First-principles data

When wurtzite AlSb (P63mc) (+2.25% shear strain between [11-20] and [0001]) is calculated with SevenNet-0 (machine-learned potential), the strain energy is 0.774 meV atom⁻¹ and the shear stress component is 0.364 GPa.
When Pb5STe4 (I4/mmm) (+2% biaxial strain in the (001) plane) is calculated with AM05, the strain energy is 9.473 meV atom⁻¹ and the ⟨σ_∥⟩ (tension positive) is 2.172 GPa.
We ran PBEsol on Ga2In2AsSb3 (#6) (-2% biaxial strain in the (100) plane) and found that its strain energy is 8.903 meV atom⁻¹ and its ⟨σ_∥⟩ (tension positive) is -2.242 GPa.
We ran PBE on ScInSi2O7 (#5) (+2% uniaxial strain along [010]) and found that its strain energy is 2.014 meV atom⁻¹ and its uniaxial normal stress (compression negative) is 2.767 GPa.
We ran MACE-MPA-0 (machine-learned potential) on Ru2PtNiGe4 (#6) (+2% uniaxial strain along [100], other dimensions held) and found that its strain energy is 4.085 meV atom⁻¹ and its uniaxial normal stress (compression negative) is 4.166 GPa.
We ran PET-OMat-S (machine-learned potential) on Ge3SiO8 (#12) (+0.75% shear strain between [100] and [010]) and found that its strain energy is 0.245 meV atom⁻¹ and its shear stress component is 1.122 GPa.
We ran SevenNet-0+D3(BJ) (machine-learned potential) on Rb2K3Cl5 (#12) (+2% biaxial strain in the (001) plane) and found that its strain energy is 2.151 meV atom⁻¹ and its ⟨σ_∥⟩ (tension positive) is 0.598 GPa.
When ReO3-type WO3 (-3% uniaxial strain along [110]) is calculated with PBE, the strain energy is 9.161 meV atom⁻¹ and the uniaxial normal stress (compression negative) is -6.820 GPa.